SnF2 (P41212), (001) surface, 10.6 Å film; PET-MAD-S 1.6 (machine-learned potential); surface energy: 0.2 J/m²
monoclinic CoAuC₂Se₂ (Pc, no. 7); r2SCAN+rVV10 (remark: doubtful: it includes the strain energy of another functional's geometry); formation energy: 0.8 eV per atom
tetragonal lithium cobalt phosphate (I4̄, no. 82), neutral P self-interstitial, 35-atom cell; GGA-PBEsol; net spin moment of the cell: 14 μB; largest spin moment on one atom: 2.541 μB
MgCdSSe (P3m1), neutral Mg vacancy, 36-atom cell; GGA-PBEsol; calculated widest gap near the Fermi level: 1.395 eV; calculated gap between filled and empty levels: 0.000 eV
tetragonal SnPbTe₂ (P4/mmm, no. 123); MACE-MPA-0 (machine-learned potential); volume: 34 Å³ per atom
Ti3Ge2Si4 (C222); optB88-vdW; volume: 15 Å³ per atom
monoclinic SnSSe (P2/m, no. 10), P at the Se position, 1 in 8; PBE+D3(BJ); substitution energy: 1.8 eV
BiSb₃Te₆, nanosheet; DFT-LDA; ionization energy: 5.2 eV
orthorhombic bismuth trisulfide, nanosheet, 2 layers; r2SCAN+D3(BJ); electron affinity: 4.1 eV
trigonal B₂NP(112̄0) slab (P3m1, no. 156), 5.8 Å film; DFT-LDA; calculated band gap: 0.8 eV
nickel monosilicide, (001) thin film, about 8 Å thick, with Ti for the outermost Ni; GGA-PBEsol; work function: 3.8 eV
hexagonal Co₂Pd (P6̄m2, no. 187); GGA-PBE; density of states within about 0.4 eV of the Fermi level: 0.975 states/eV per atom; spin polarisation near the Fermi level: -67.00 %; largest spin moment on one atom: 1.911 μB